First-principles data

crystal  symmetry  functional  long-wavelength index of refraction  electronic contribution to the dielectric constant  real refractive index (589 nm)  birefringence in the long-wavelength limit  optical anisotropy Δn (589 nm)  direct absorption onset at α = 1 μm⁻¹ [eV]
Sr2CuNpS5  Cmc21  r2SCAN shifted to the HSE06 gap  3.14  9.84  2.40  0.373  0.100  0.79
K3Na(BO3)2  P-3m1  r2SCAN shifted to the HSE06 gap  1.75  3.05  3.42  0.393  2.873  2.06